Simulation summary

Pb5C3Ge2 in No. 119 by r²SCAN -> bulk modulus B_0 63 GPa